Relaxed structures from a DFT study of an O vacancy near the interface of Al2O3 on As-terminated In0.5Ga0.5As(001)

They can include metastable forms and reference structures, such as a clean host or a free molecule. Learned potentials proposed many of the starting structures, and made any amorphous part.

A periodic cell (Al58As56Ga24H4In24O80), relaxed in r2SCAN:
246
Lattice="11.849 0 0 0 11.7451 0 -0.5169 -0.4714 31.2563" pbc="T T T"
As 0.446 0.897 0.202
As 4.101 4.672 0.197
As 8.066 7.772 0.15
As 7.969 2.074 0.269
As 10.558 4.865 0.302
As 0.614 6.491 0.295
H 5.198 5.697 0.453
As 9.527 9.723 0.598
In 5.376 8.589 0.978
Ga 2.367 0.164 1.505
Ga 8.358 -0.025 1.728
In 5.67 2.948 1.651
In 11.491 2.864 1.665
In 11.621 8.559 1.75
Ga 2.46 5.694 1.798
Ga 8.935 5.986 1.752
As 6.921 10.065 2.915
As 3.975 1.429 3.003
As 7.323 4.457 3.043
As 3.999 7.274 2.978
As 1.401 10.151 3.036
As 9.895 1.358 3.147
As 1.277 4.157 3.272
As 10.038 7.33 3.428
In 5.599 5.826 4.511
In 5.538 11.624 4.5
In 11.569 11.603 4.524
Ga 8.55 2.856 4.577
Ga 2.715 8.689 4.564
Ga 8.456 8.81 4.574
Ga 2.737 2.814 4.672
In 11.595 5.701 4.742
As 7.16 1.357 5.999
As 9.927 10.197 6.032
As 1.326 1.306 6.056
As 4.093 4.318 6.074
As 9.917 4.255 6.119
As 1.352 7.254 6.089
As 7.177 7.269 6.051
As 4.021 10.172 6.07
Ga 8.587 -0.068 7.488
In 11.578 2.787 7.541
Ga 2.701 5.767 7.537
Ga 8.559 5.787 7.53
In 11.531 8.703 7.527
In 5.643 2.816 7.563
In 5.625 8.726 7.573
Ga 2.663 11.608 7.566
As 4.05 1.331 9.034
As 9.963 1.335 9.001
As 1.329 4.292 8.994
As 7.23 4.307 9.03
As 4.048 7.209 9.023
As 9.946 7.225 9.018
As 1.301 10.143 9.033
As 7.262 10.202 9.005
In 5.683 -0.107 10.531
In 11.567 -0.114 10.502
Ga 2.693 2.826 10.478
Ga 8.636 2.834 10.459
In 11.544 5.725 10.48
In 5.618 5.752 10.531
Ga 2.676 8.646 10.491
Ga 8.608 8.725 10.501
As 1.312 1.397 11.948
As 4.107 10.075 11.933
As 7.296 1.415 11.975
As 4.053 4.244 12.018
As 10.004 4.217 11.991
As 1.29 7.177 11.961
As 7.234 7.234 11.965
As 10.003 10.167 12.002
Ga 2.731 -0.137 13.269
Ga 8.692 -0.017 13.443
Ga 2.609 5.678 13.449
Ga 8.597 5.715 13.366
In 5.73 2.847 13.528
In 5.679 8.66 13.547
In 11.594 8.662 13.48
In 11.617 2.808 13.564
As 4.087 1.247 14.778
As 1.379 10.254 14.787
As 3.959 7.116 14.9
As 9.913 7.129 14.85
As 7.351 10.272 14.863
As 7.275 4.415 15.036
As 10.078 1.336 15.11
As 1.335 4.248 15.117
Ga 2.813 8.863 16.245
Ga 8.723 8.773 16.286
In 5.576 -0.21 16.369
Ga 2.743 2.529 16.41
Ga 8.657 2.91 16.45
In 11.476 5.78 16.475
In -0.128 -0.231 16.598
In 5.482 5.734 16.555
As 0.709 7.978 17.475
As 6.551 7.967 17.535
H 8.407 0.301 17.726
As 4.529 3.533 17.747
As 2.084 0.582 17.787
As 7.303 1.343 17.782
As 10.587 9.462 17.892
As 4.622 9.587 17.862
As 10 4.486 18.281
H 1.03 7.687 18.929
Al 3.03 3.964 19.481
O 9.635 -0.239 19.772
O 1.43 4.675 19.825
Al -0.142 3.753 19.92
O 6.899 5.9 19.871
Al 6.934 7.836 19.939
O 0.036 1.963 20.03
Al 8.658 5.699 20.007
Al 1.609 1.05 20.109
Al 7.513 1.726 20.213
O 6.964 9.61 20.227
O 4.565 0.332 20.35
O 8.808 7.476 20.426
Al 10.442 1.041 20.541
Al 8.377 10.65 20.548
O 9.177 2.324 20.566
O 3.851 5.158 20.615
O 2.79 2.488 20.659
O 6.141 2.774 20.738
Al 5.678 10.824 20.711
Al 4.537 1.949 20.787
Al 5.502 5.746 20.933
O 7.181 0.157 21.001
Al 2.157 5.834 21.12
O 5.474 7.513 21.147
O 1.216 -0.133 21.324
O 2.656 7.507 21.5
O 8.769 4.94 21.637
O 11.185 3.872 21.653
O 0.422 6.375 21.725
Al 9.906 8.223 21.677
O -0.243 8.882 21.893
O 9.187 9.848 21.904
Al 9.386 3.315 22.062
Al 4.164 8.311 22.085
O 4.777 10.026 22.09
O 10.561 0.707 22.319
Al 0.728 10.387 22.413
O 4.454 2.622 22.528
Al 6.225 3.303 22.491
O 6.277 5.109 22.453
Al 1.113 7.836 22.511
O 2.045 4.755 22.579
O 7.85 2.542 22.692
Al 0.238 4.957 22.735
Al 2.77 3.188 22.797
Al 7.974 5.881 22.962
O 9.355 7.135 23.005
O 1.995 9.384 23.125
Al 9.805 10.823 23.249
O 1.296 2.409 23.342
Al -0.373 1.808 23.382
O 10.165 2.97 23.725
Al 4.839 10.944 23.66
O 5.946 0.71 23.757
O 4.135 7.708 23.792
O -0.371 10.694 23.866
O 8.525 -0.014 24.029
Al 7.532 1.444 24.04
O 3.587 0.464 24.213
O 7.164 7.06 24.245
O 1.219 7.336 24.247
O 6.157 3.108 24.34
O 8.362 4.836 24.44
O -0.349 5.145 24.428
Al 4.698 1.891 24.47
O 6.171 9.99 24.458
Al 8.903 7.696 24.636
O 9.119 9.421 24.562
O 3.292 3.248 24.662
Al 2.617 8.56 24.684
Al 5.466 7.164 24.805
O 0.067 1.333 25.041
Al 10.007 4.252 24.963
O 3.831 9.937 24.974
Al 7.769 10.421 24.993
Al 6.718 4.57 25.143
Al 1.604 2.336 25.257
O 5.169 5.456 25.29
Al -0.027 -0.354 25.45
Al 0.799 6.11 25.489
Al 3.083 -0.345 25.795
O 7.989 1.605 25.837
Al 3.644 4.589 25.837
O 9.753 6.991 25.942
O 2.499 5.864 26.005
O 1.436 10.651 26.031
Al 5.373 9.817 26.103
O 5.033 1.829 26.278
O 1.071 3.626 26.288
O 5.429 8.049 26.343
O 2.512 1.254 26.369
O 9.927 3.402 26.503
O 2.321 8.369 26.466
O 10.463 0.006 26.569
O 7.193 10.239 26.648
Al 9.618 1.617 26.655
Al 6.634 2.231 26.8
O 6.852 4.002 26.775
O 4.399 10.971 27.116
O 0.335 6.644 27.189
Al 10.431 7.69 27.392
O 3.651 3.781 27.453
O 11.31 9.244 27.453
Al 1.307 9.492 27.54
Al 3.605 1.963 27.581
Al 2.312 6.899 27.585
Al 1.211 3.623 28.018
Al 5.365 7.525 28.044
Al 10.837 10.857 28.107
O 8.664 8.377 28.193
O 4.013 6.428 28.268
Al 7.903 9.956 28.252
O 9.521 1.866 28.437
Al 9.808 3.649 28.384
Al 6.858 4.758 28.359
O 6.757 6.511 28.367
O 7.035 1.939 28.454
O 0.699 11.116 28.496
O 1.951 2.152 28.716
O -0.384 4.12 28.661
O 1.862 5.242 28.689
O 8.546 4.823 28.771
O 9.226 11.057 28.774
O 4.6 1.271 28.883
O 10.332 6.714 28.882
O 2.026 8.324 28.854
O 4.918 9.021 28.855
Al 4.992 11.101 28.865
Al 3.752 4.793 28.995
Al 0.044 5.837 29.025
Al 8.512 6.783 29.119
O 6.78 11.073 29.084
Al 8.148 0.743 29.277
O 5.535 4.036 29.262
Al 1.465 0.619 29.59
Al 5.789 2.283 29.721
Al 3.411 8.833 29.916
H 9.469 9.487 30.443
As 3.291 11.095 30.679

A periodic cell (Al58As56Ga24H4In24O80), relaxed in r2SCAN:
246
Lattice="11.849 0 0 0 11.7451 0 -0.5169 -0.4714 31.2563" pbc="T T T"
As 10.159 4.626 0.183
As 4.181 4.8 0.216
As 1.301 7.213 0.243
As 8.066 7.833 0.184
As 0.758 0.879 0.331
As 7.909 2.102 0.277
H 5.291 5.835 0.342
As 9.569 9.766 0.589
In 5.818 8.939 1.38
Ga 2.737 0.081 1.505
In 11.661 3.016 1.548
In 5.763 3.105 1.649
Ga 8.473 0.091 1.696
Ga 8.951 6.02 1.736
Ga 2.721 5.937 1.838
In 11.706 8.752 1.834
As 4.149 1.515 3.003
As 4.219 7.489 3.034
As 10.056 1.505 3.071
As 7.399 4.554 3.101
As 1.511 10.318 3.111
As 1.407 4.36 3.172
As 7.236 10.282 3.169
As 10.149 7.358 3.383
In 11.675 0.043 4.543
In 5.669 0.054 4.607
Ga 2.823 2.938 4.594
Ga 8.697 2.957 4.556
In 5.753 5.962 4.574
Ga 2.834 8.855 4.601
In 11.725 5.802 4.744
Ga 8.691 8.856 4.678
As 7.33 1.494 6.046
As 4.187 4.422 6.04
As 1.45 1.46 6.057
As 10.046 4.356 6.121
As 1.487 7.358 6.084
As 7.329 7.372 6.117
As 4.15 10.297 6.115
As 10.105 10.317 6.072
Ga 8.713 0.019 7.522
Ga 2.81 5.854 7.538
Ga 2.775 -0.007 7.578
In 5.752 2.943 7.56
In 11.689 2.896 7.563
Ga 8.69 5.866 7.566
In 5.744 8.827 7.611
In 11.682 8.801 7.556
As 4.166 1.446 9.037
As 10.081 1.428 9.02
As 1.437 4.393 9.008
As 4.156 7.291 9.026
As 10.072 7.321 9.028
As 1.427 10.254 9.049
As 7.378 10.299 9.032
As 7.339 4.402 9.051
In 5.776 -0.017 10.542
In 11.662 -0.038 10.524
Ga 2.79 2.915 10.489
Ga 8.726 2.907 10.476
In 11.639 5.805 10.5
Ga 2.781 8.727 10.497
Ga 8.714 8.803 10.517
In 5.711 5.833 10.55
As 4.206 10.15 11.933
As 1.403 1.478 11.953
As 7.383 1.491 11.99
As 4.142 4.32 12.028
As 10.09 4.293 11.997
As 1.384 7.258 11.961
As 7.331 7.31 11.973
As 10.094 10.241 12.017
Ga 2.807 -0.078 13.265
Ga 2.681 5.745 13.449
Ga 8.668 5.773 13.382
Ga 8.765 0.044 13.46
In 5.8 2.904 13.543
In -0.18 8.712 13.488
In -0.167 2.866 13.572
In 5.763 8.722 13.553
As 4.153 1.295 14.776
As 1.451 10.308 14.775
As 4.031 7.178 14.887
As 9.986 7.183 14.861
As 7.422 10.328 14.874
As 7.335 4.469 15.043
As 10.134 1.399 15.117
As 1.398 4.31 15.112
Ga 2.872 8.908 16.238
Ga 8.789 8.823 16.299
In 5.63 -0.166 16.374
Ga 2.793 2.577 16.393
Ga 8.701 2.962 16.474
In 11.529 5.815 16.491
In -0.078 -0.191 16.576
In 5.518 5.771 16.552
As 0.775 8.017 17.466
As 6.606 7.994 17.523
H 8.441 0.345 17.741
As 4.563 3.571 17.731
As 2.123 0.618 17.763
As 7.33 1.381 17.781
As 10.658 9.506 17.897
As 4.682 9.618 17.854
As 10.008 4.496 18.255
H 1.116 7.752 18.919
Al 3.011 3.897 19.457
O 1.405 4.605 19.781
O 6.877 5.856 19.839
O 9.594 11.439 19.793
Al -0.167 3.685 19.883
Al 6.912 7.797 19.933
O -0.015 1.895 19.993
Al 8.634 5.663 19.997
Al 1.565 0.994 20.086
Al 7.449 1.696 20.227
O 4.506 0.264 20.349
O 6.93 9.56 20.259
O 8.779 7.433 20.438
Al 10.394 0.989 20.549
O 9.125 2.278 20.547
O 2.746 2.424 20.625
O 3.816 5.097 20.6
Al 8.331 10.609 20.583
O 6.048 2.719 20.737
Al 5.631 10.769 20.718
Al 4.463 1.866 20.826
Al 5.472 5.687 20.895
O 7.126 0.119 20.994
Al 2.124 5.774 21.078
O 5.439 7.457 21.1
O 1.164 -0.193 21.299
O 2.624 7.458 21.443
O 11.13 3.814 21.604
O 8.732 4.905 21.626
O 0.385 6.338 21.63
Al 9.868 8.172 21.701
O -0.289 8.837 21.899
O 9.138 9.791 21.932
Al 9.326 3.266 22.041
Al 4.133 8.253 22.036
O 4.726 9.966 22.088
O 10.505 0.68 22.324
O 6.232 5.057 22.422
Al 0.676 10.345 22.415
O 4.368 2.555 22.544
Al 6.145 3.259 22.486
O 1.963 4.679 22.534
Al 1.088 7.783 22.457
Al 0.159 4.937 22.648
O 7.77 2.489 22.657
Al 2.689 3.13 22.84
Al 7.933 5.85 22.949
O 9.344 7.087 23.035
O 1.934 9.326 23.12
Al 9.727 10.738 23.3
Al 11.387 1.769 23.412
O 1.224 2.328 23.398
O 5.866 0.632 23.749
O 10.082 2.939 23.7
O 4.106 7.655 23.731
Al 4.773 10.847 23.692
O 11.425 10.685 23.869
O 8.436 -0.074 24.015
Al 7.449 1.384 24.006
O 1.264 7.181 24.14
O 3.509 0.392 24.228
O 7.13 7.033 24.19
O 6.083 3.034 24.333
O 11.43 5.098 24.328
O 8.298 4.783 24.41
Al 4.62 1.807 24.467
O 6.096 9.892 24.484
Al 2.607 8.445 24.636
O 9.041 9.376 24.609
O 3.225 3.199 24.673
Al 5.439 7.129 24.747
Al 8.844 7.643 24.672
Al 9.951 4.24 24.927
O 3.751 9.879 24.994
Al 7.675 10.389 25.034
O -0.091 1.357 25.129
Al 6.68 4.499 25.12
O 5.163 5.409 25.213
Al 1.49 2.353 25.305
Al 0.861 5.913 25.367
Al -0.145 -0.361 25.466
O 7.915 1.592 25.791
Al 3.678 4.544 25.806
Al 2.985 11.349 25.807
O 2.555 5.822 25.955
O 9.591 6.858 26.008
O 1.314 10.645 26.056
O 0.963 3.742 26.242
Al 5.293 9.758 26.197
O 4.953 1.708 26.287
O 5.349 7.965 26.281
O 2.399 1.235 26.375
O 2.254 8.3 26.404
O 10.25 -0.12 26.472
O 9.894 3.356 26.456
Al 9.549 1.555 26.572
O 7.036 10.389 26.663
Al 6.553 2.172 26.765
O 6.762 3.94 26.751
O 0.318 6.577 26.918
O 4.18 10.89 27.184
Al 10.627 7.391 27.319
Al 1.14 9.358 27.337
O 3.702 3.738 27.407
O 11.172 9.123 27.358
Al 3.521 1.937 27.563
Al 2.158 6.796 27.556
Al 1.027 3.84 28.008
Al 5.362 7.531 28.007
Al 10.525 10.681 28.004
Al 9.705 3.599 28.285
O 3.934 6.557 28.334
O 8.36 8.416 28.258
O 9.423 1.816 28.358
O 6.901 1.96 28.445
Al 6.782 4.645 28.363
O 6.633 6.39 28.384
Al 7.434 9.884 28.356
O 5.601 9.183 28.535
O 0.314 11.231 28.467
O 1.676 2.261 28.62
O 1.94 5.215 28.626
O 8.488 4.803 28.671
O 1.657 8.333 28.728
O 11.301 4.171 28.783
O 8.983 10.989 28.756
Al 3.709 4.832 28.926
O 10.202 6.733 28.948
Al 4.887 10.966 28.884
O 4.332 1.169 28.989
Al 8.345 6.831 28.984
Al 8.033 0.731 29.216
O 6.614 11.285 29.199
O 5.437 3.965 29.273
Al 0.915 0.868 29.373
Al 5.633 2.187 29.707
Al 11.04 5.537 29.999
Al 2.091 8.419 30.394
H 9.466 9.494 30.415
As 3.702 10.084 31.086

A periodic cell (Al58As56Ga24H4In24O80), relaxed in r2SCAN:
246
Lattice="11.849 0 0 0 11.7451 0 -0.5169 -0.4714 31.2563" pbc="T T T"
As 0.947 0.733 0.224
As 7.94 2.064 0.24
As 4.135 4.703 0.205
As 8.121 7.739 0.254
As 10.655 4.831 0.404
H 5.247 5.724 0.393
As 0.676 6.502 0.496
As 3.496 9.393 0.597
As 9.605 9.698 0.639
In 11.816 2.757 1.573
In 5.798 8.733 1.55
Ga 2.664 11.467 1.618
Ga 8.524 0.003 1.746
In 5.722 2.94 1.69
Ga 2.627 5.716 1.903
Ga 9.009 5.937 1.86
In 11.697 8.609 1.887
As 4.11 1.307 3.023
As 10.09 1.385 3.108
As 7.389 4.419 3.114
As 4.185 7.204 3.171
As 7.26 10.174 3.214
As 1.425 4.119 3.305
As 1.398 10.133 3.306
As 10.139 7.284 3.516
Ga 8.694 2.832 4.578
In 5.662 11.664 4.649
Ga 2.853 2.726 4.686
In 5.715 5.728 4.687
Ga 2.811 8.642 4.68
In 11.592 11.621 4.673
In 11.723 5.645 4.784
Ga 8.657 8.751 4.774
As 1.426 1.294 6.134
As 7.329 1.364 6.084
As 4.131 10.151 6.149
As 4.177 4.208 6.167
As 10.026 4.228 6.163
As 1.46 7.185 6.173
As 7.289 7.228 6.166
As 10.043 10.182 6.209
Ga 8.672 -0.087 7.608
In 11.678 2.775 7.605
Ga 2.798 5.7 7.607
Ga 8.675 5.75 7.606
In 11.67 8.656 7.623
Ga 2.764 11.585 7.631
In 5.769 2.772 7.653
In 5.721 8.701 7.654
As 4.147 1.301 9.105
As 10.063 1.33 9.075
As 1.412 4.266 9.074
As 7.331 4.291 9.104
As 4.133 7.173 9.075
As 10.044 7.201 9.089
As 1.411 10.125 9.107
As 7.336 10.183 9.094
Ga 2.78 2.8 10.534
Ga 8.724 2.818 10.525
In 11.625 5.701 10.55
Ga 2.769 8.614 10.548
In 5.754 -0.135 10.614
In 11.654 -0.137 10.556
In 5.702 5.733 10.586
Ga 8.693 8.706 10.56
As 1.385 1.38 11.995
As 7.369 1.406 12.024
As 1.364 7.165 12.009
As 7.306 7.225 12.012
As 4.178 10.045 11.997
As 10.076 10.159 12.049
As 4.123 4.235 12.062
As 10.075 4.205 12.053
Ga 2.789 -0.161 13.307
Ga 8.658 5.71 13.407
Ga 8.76 -0.022 13.484
Ga 2.672 5.667 13.487
In -0.188 8.651 13.514
In -0.167 2.786 13.607
In 5.794 2.839 13.563
In 5.75 8.637 13.603
As 4.136 1.242 14.791
As 1.426 10.248 14.823
As 4.005 7.11 14.938
As 9.969 7.137 14.878
As 7.413 10.27 14.894
As 10.126 1.335 15.15
As 1.387 4.245 15.145
As 7.319 4.419 15.059
Ga 8.782 8.778 16.318
Ga 2.849 8.856 16.278
In 5.622 -0.207 16.372
Ga 2.782 2.519 16.412
Ga 8.697 2.926 16.467
In 11.524 5.782 16.488
In -0.091 -0.236 16.624
In 5.518 5.718 16.583
As 0.754 7.971 17.507
As 6.583 7.971 17.513
H 8.419 0.325 17.737
As 2.12 0.583 17.791
As 7.314 1.364 17.766
As 4.559 3.511 17.76
As 10.639 9.46 17.934
As 4.667 9.599 17.87
As 9.983 4.509 18.247
H 1.08 7.682 18.959
Al 3.005 3.961 19.438
O 9.607 -0.234 19.74
O 1.404 4.675 19.75
O 6.877 5.899 19.824
Al -0.169 3.758 19.862
Al 6.919 7.85 19.907
O -0.004 1.972 19.966
Al 8.632 5.713 19.974
Al 1.573 1.068 20.083
Al 7.464 1.753 20.191
O 6.942 9.623 20.185
O 4.522 0.366 20.315
O 8.773 7.489 20.4
Al 10.401 1.061 20.498
O 9.132 2.344 20.522
Al 8.335 10.676 20.514
O 3.82 5.171 20.559
Al 5.628 10.832 20.62
O 2.742 2.51 20.653
O 6.1 2.807 20.709
Al 4.5 1.979 20.759
Al 5.475 5.753 20.876
O 7.13 0.175 20.951
Al 2.129 5.851 21.039
O 5.455 7.522 21.084
O 1.145 -0.108 21.285
O 2.635 7.528 21.406
O 11.145 3.877 21.591
O 8.739 4.965 21.605
O 0.385 6.401 21.597
Al 9.851 8.249 21.656
O -0.301 8.902 21.843
O 9.133 9.876 21.876
Al 9.336 3.332 22.018
Al 4.145 8.326 22.008
O 4.738 10.043 22.012
O 10.498 0.751 22.278
O 6.238 5.138 22.408
Al 1.083 7.861 22.391
Al 0.659 10.411 22.37
O 4.415 2.665 22.497
Al 6.179 3.337 22.464
O 1.986 4.772 22.499
O 7.796 2.56 22.649
Al 0.184 5.001 22.63
Al 2.713 3.207 22.739
Al 7.925 5.908 22.923
O 9.298 7.166 22.986
O 1.94 9.403 23.034
Al 9.74 10.857 23.214
Al 11.412 1.853 23.336
O 1.242 2.425 23.304
Al 4.798 10.98 23.578
O 5.892 0.749 23.744
O 10.102 3.01 23.676
O 4.11 7.721 23.713
O 11.415 10.738 23.814
O 8.474 0.025 24.007
Al 7.474 1.481 24.013
O 3.535 0.516 24.115
O 1.241 7.297 24.089
O 7.1 7.075 24.218
O 6.114 3.151 24.316
O -0.403 5.178 24.317
Al 4.636 1.942 24.434
O 8.312 4.861 24.389
O 6.139 10.01 24.369
O 9.067 9.443 24.527
O 3.226 3.3 24.613
Al 8.823 7.72 24.621
Al 2.59 8.567 24.56
Al 5.404 7.183 24.776
Al 9.961 4.303 24.903
O 3.775 9.97 24.85
O -0.035 1.407 25.016
Al 7.721 10.447 24.958
Al 6.685 4.618 25.117
Al 1.526 2.395 25.205
O 5.127 5.479 25.267
Al 0.829 6.078 25.326
Al -0.128 -0.284 25.395
Al 3.022 -0.298 25.67
O 7.898 1.659 25.807
Al 3.611 4.613 25.808
O 2.491 5.902 25.941
O 1.359 10.735 25.92
O 9.589 6.964 25.954
Al 5.324 9.842 25.991
O 0.982 3.7 26.225
O 2.453 1.302 26.277
O 4.938 1.957 26.265
O 5.337 8.083 26.31
O 2.251 8.435 26.318
O 9.862 3.453 26.447
O 10.32 0.03 26.478
Al 9.53 1.661 26.595
O 7.118 10.249 26.595
Al 6.554 2.312 26.768
O 6.822 4.075 26.762
O 0.313 6.707 26.911
O 4.414 11.104 26.889
Al 10.598 7.545 27.246
O 11.166 9.243 27.269
Al 1.163 9.558 27.338
O 3.516 3.843 27.448
Al 3.494 2.018 27.539
Al 2.164 6.989 27.48
Al 1.106 3.665 27.965
Al 5.218 7.604 28.044
Al 10.64 10.815 27.986
O 3.848 6.514 28.246
Al 9.696 3.699 28.301
Al 7.716 9.999 28.252
O 9.371 1.924 28.366
O 6.879 1.988 28.432
Al 6.757 4.827 28.359
O 6.599 6.564 28.426
O 8.428 8.443 28.353
O 0.483 11.14 28.36
O 1.848 2.143 28.609
O 11.357 4.099 28.677
O 1.691 5.289 28.701
O 1.8 8.465 28.664
O 9.069 11.101 28.722
Al 4.791 11.179 28.654
O 8.468 4.897 28.766
O 10.35 6.744 28.835
O 4.735 9.161 28.763
O 4.424 1.282 28.92
Al 3.618 4.88 28.974
O 6.58 11.154 29.014
Al 8.45 6.843 29.093
Al 8.004 0.787 29.207
O 5.422 4.069 29.218
Al 1.564 0.464 29.344
Al -0.078 5.724 29.35
Al 3.065 9.402 29.553
Al 5.655 2.322 29.71
H 9.519 9.428 30.468

A periodic cell (Al58As56Ga24H4In24O80, charge +2), relaxed in r2SCAN:
246
Lattice="11.849 0 0 0 11.7451 0 -0.5169 -0.4714 31.2563" pbc="T T T"
As 7.933 2.084 0.19
As 4.134 4.776 0.195
As 8.118 7.866 0.201
H 5.236 5.825 0.293
As 0.722 0.929 0.432
As 10.706 5.077 0.433
As 0.746 6.711 0.491
As 9.609 9.818 0.597
In 5.823 8.975 1.411
Ga 2.684 0.15 1.601
Ga 8.532 0.131 1.738
In 11.711 3.024 1.729
In 5.798 3.102 1.682
Ga 2.624 5.86 1.871
Ga 9.013 6.135 1.868
In 11.687 8.782 1.889
As 4.176 7.463 2.976
As 4.172 1.541 3.052
As 10.048 1.528 3.143
As 7.444 4.584 3.087
As 1.527 10.306 3.14
As 7.259 10.322 3.177
As 1.464 4.318 3.34
As 10.163 7.455 3.517
In 11.69 0.033 4.595
Ga 8.693 2.982 4.625
In 5.748 5.981 4.562
Ga 2.852 8.834 4.627
In 5.688 0.066 4.654
Ga 2.889 2.921 4.723
In 11.742 5.826 4.818
Ga 8.677 8.921 4.77
As 1.467 1.444 6.107
As 7.333 1.515 6.088
As 4.24 4.447 6.094
As 1.509 7.379 6.131
As 7.309 7.389 6.13
As 4.161 10.291 6.127
As 10.113 10.355 6.139
As 10.054 4.372 6.159
Ga 2.789 -0.022 7.622
Ga 8.722 0.053 7.583
In 11.704 2.904 7.605
In 5.775 2.958 7.63
Ga 2.834 5.871 7.582
Ga 8.688 5.887 7.595
In 11.696 8.819 7.608
In 5.746 8.837 7.655
As 1.454 4.407 9.031
As 10.076 7.333 9.049
As 4.176 1.447 9.064
As 10.096 1.452 9.062
As 7.359 4.426 9.091
As 4.167 7.304 9.066
As 1.443 10.262 9.092
As 7.385 10.313 9.056
Ga 2.801 2.922 10.516
Ga 8.745 2.931 10.517
In 11.649 5.818 10.525
Ga 2.792 8.735 10.54
Ga 8.724 8.819 10.546
In -0.174 -0.025 10.562
In 5.785 -0.009 10.579
In 5.723 5.848 10.591
As 1.417 1.49 11.977
As 7.396 1.504 12.008
As 4.15 4.331 12.049
As 10.108 4.311 12.027
As 1.389 7.271 11.986
As 7.344 7.328 11.996
As 4.218 10.157 11.963
As 10.107 10.25 12.041
Ga 2.816 -0.072 13.286
Ga 8.682 5.794 13.402
Ga 8.776 0.057 13.477
Ga 2.689 5.759 13.469
In -0.168 8.728 13.519
In -0.15 2.877 13.596
In 5.811 2.915 13.56
In 5.776 8.729 13.585
As 4.161 1.305 14.784
As 1.467 10.322 14.806
As 4.038 7.188 14.912
As 9.998 7.199 14.882
As 7.436 10.34 14.89
As 7.346 4.482 15.049
As 10.15 1.404 15.127
As 1.411 4.326 15.127
Ga 8.808 8.843 16.317
Ga 2.875 8.91 16.271
In 5.633 -0.159 16.375
Ga 2.803 2.595 16.39
Ga 8.716 2.973 16.461
In 11.542 5.827 16.502
In -0.069 -0.178 16.598
In 5.529 5.77 16.562
As 0.784 8.023 17.489
As 6.617 7.998 17.511
H 8.445 0.354 17.72
As 4.586 3.553 17.742
As 2.136 0.654 17.775
As 7.338 1.393 17.755
As 10.674 9.518 17.924
As 4.706 9.629 17.877
As 10.01 4.488 18.24
H 1.128 7.755 18.941
Al 3.007 3.891 19.432
O 1.403 4.594 19.771
O 6.879 5.829 19.821
O 9.571 11.435 19.759
Al -0.18 3.689 19.873
Al 6.923 7.778 19.905
O -0.032 1.899 19.998
Al 8.634 5.639 19.971
Al 1.556 1.014 20.084
Al 7.444 1.687 20.187
O 6.923 9.541 20.236
O 4.47 0.277 20.354
O 8.781 7.412 20.395
Al 10.382 0.97 20.52
Al 8.307 10.599 20.545
O 9.114 2.255 20.563
O 3.817 5.078 20.589
Al 5.601 10.755 20.632
O 2.73 2.452 20.694
O 6.065 2.717 20.745
Al 4.473 1.882 20.809
O 7.098 0.111 20.949
Al 5.475 5.665 20.872
Al 2.133 5.76 21.055
O 5.455 7.436 21.075
O 1.138 -0.163 21.291
O 2.644 7.451 21.382
O 11.123 3.824 21.601
O 8.718 4.879 21.607
O 0.393 6.328 21.611
Al 9.857 8.167 21.647
O -0.288 8.84 21.806
O 9.123 9.78 21.892
Al 9.326 3.254 22.036
Al 4.153 8.254 21.972
O 4.732 9.966 22.052
O 10.493 0.617 22.304
Al 1.101 7.816 22.327
O 6.216 5.048 22.426
Al 0.66 10.344 22.365
O 4.375 2.555 22.548
Al 6.142 3.249 22.494
O 1.981 4.7 22.536
Al 0.177 4.928 22.643
O 7.773 2.499 22.695
Al 2.665 3.104 22.701
Al 7.913 5.814 22.919
O 9.296 7.079 22.985
O 1.983 9.36 23.005
Al 9.732 10.756 23.226
Al 11.418 1.719 23.349
O 1.216 2.34 23.307
Al 4.751 10.884 23.631
O 5.829 0.654 23.744
O 10.125 2.902 23.694
O 4.127 7.647 23.686
O 11.403 10.563 23.836
O 8.428 -0.094 23.988
Al 7.432 1.354 23.985
O 1.259 7.299 24.039
O 7.088 6.976 24.198
O 3.468 0.387 24.255
O 11.407 5.159 24.336
O 6.048 3.05 24.359
O 8.29 4.766 24.404
O 6.096 9.941 24.45
Al 4.573 1.825 24.457
Al 2.656 8.472 24.507
Al 8.801 7.628 24.608
O 9.041 9.349 24.567
O 3.175 3.139 24.668
Al 5.407 7.089 24.745
Al 9.95 4.208 24.895
O 3.767 9.875 24.946
O 0.033 1.175 24.98
Al 7.698 10.354 24.989
Al 6.649 4.518 25.12
Al 1.525 2.206 25.232
O 5.07 5.393 25.284
Al 0.713 6.199 25.267
Al -0.15 11.264 25.428
O 7.854 1.542 25.774
Al 3.543 4.497 25.779
Al 2.959 11.269 25.83
O 2.274 5.654 25.946
O 9.536 6.913 25.977
Al 5.297 9.73 26.08
O 1.284 10.437 26.058
O 0.861 3.444 26.245
O 4.877 1.77 26.306
O 5.401 7.951 26.303
O 2.489 8.143 26.278
O 10.238 -0.078 26.413
O 2.366 1.11 26.44
O 9.826 3.346 26.434
Al 9.478 1.551 26.547
O 7.102 10.156 26.648
Al 6.504 2.169 26.725
O 0.253 7.122 26.743
O 6.794 3.936 26.765
Al 1.031 8.9 27.049
O 4.296 10.832 27.157
Al 10.325 7.666 27.348
O 3.514 3.734 27.438
Al 2.196 6.709 27.474
O 11.138 9.298 27.484
Al 3.456 1.89 27.595
Al 1.044 3.695 27.918
Al 5.257 7.363 27.965
Al 10.662 10.928 28.023
O 3.878 6.276 28.222
O 8.584 8.285 28.228
Al 7.794 9.854 28.249
O 9.318 1.805 28.331
Al 9.686 3.559 28.259
O 6.81 1.744 28.375
Al 6.804 4.654 28.36
O 6.652 6.4 28.427
O 0.227 -0.002 28.479
O 1.464 5.364 28.562
O 1.807 8.243 28.617
O 9.068 11.006 28.738
O 1.875 2.343 28.762
O 11.311 3.944 28.752
O 8.484 4.735 28.813
O 10.328 6.61 28.81
O 4.743 8.804 28.818
Al 4.884 11.01 28.889
O 4.347 1.102 28.996
Al 3.795 4.648 28.978
Al 8.463 6.698 29.105
O 6.643 10.924 29.115
Al 8.007 0.666 29.198
O 5.473 3.875 29.215
Al -0.192 5.6 29.444
Al 0.949 1.08 29.558
Al 3.14 8.815 29.558
Al 5.661 2.116 29.701
H 9.576 9.522 30.441
As 3.78 10.322 31.238
